Computed values

| Formula | Symmetry | System | Method | Remark | Result |
|---|---|---|---|---|---|
| Sc3CoAu2 | #123 | - | r²SCAN | - | elastic constant C13 95.73 GPa; elastic constant C33 154.4 GPa; elastic constant C44 53.08 GPa; largest spin moment on one atom 1.420 μB; Poisson's ratio (Hill average) 0.328 |
| YSc2InN | #123 | - | optB88-vdW | - | density of states within about 0.4 eV of the Fermi level 0.491 states/eV per atom |
| Ga2Al2AsSb3 | Pm | S substituting for As (next to 1 Al and 3 Ga), 1 in 4 | rev-vdW-DF2 | doubtful: it includes the strain energy of another functional's geometry | substitution energy -0.1 eV |
| Zn3AsPO8 | #1 | - | PBEsol+U | - | mean electron mass 0.38 electron masses |
| In3Ga2Te3Se2 | #139 | (100) facet, 6.2 Å thick layer | r²SCAN | - | work function 4.6 eV |
| V | Im-3m | Lu substituting for V, 1 in 32 | HSE | - | density of states within about 0.4 eV of the Fermi level 0.982 states/eV per atom |
| CsAu2F7 | #15 | (001) facet, 9.4 Å thick layer | r²SCAN | - | ionization potential 8.1 eV |
| fluorite CaF2 | - | Rh on the Ca site, 1 in every 8 substituted | DFT-LDA | - | net spin moment of the cell 3 μB; largest spin moment on one atom 2.364 μB |
| NaMg2AlS4 | #121 | - | GGA-PBEsol | - | mean electron mass 0.27 electron masses |
| CsScCdCl6 | P312 | (11-20) surface, 6.7 Å film | GGA-PBEsol | - | ionization potential 7.5 eV |
| Y3ScAg2 | #123 | (101) facet, 6.8 Å thick layer | r²SCAN | - | mean distance to the nearest neighbour 3.056 Å; distance between the film's outermost nuclei 5.505 Å; shortest distance between two atoms 2.993 Å |
| SrMg6AlIn | #99 | - | MS-B86bl | - | energy of formation -0.1 eV per atom |